Calculated properties

DFT (r2SCAN) run on Ta2Nb4Si5 [C2/c, no. 15], Hf_Ta center, 1 in every 8 substituted finished: lattice parameter a = 9.475 Å, cell length b = 16.77 Å, c-axis length = 5.222 Å, ⟨d⟩ from the doped site to its 8 NNs = 2.663 Å, volume change per atom = 0.500 %
hybrid DFT (HSE06) run on Sr3CoC3N3 [P63/m, no. 176], Fe_Co center, 1 in every 4 substituted finished: lattice parameter a = 8.675 Å, c-axis length = 5.400 Å, ⟨d⟩ from the doped site to its 3 NNs = 1.756 Å, volume change per atom = 0.287 %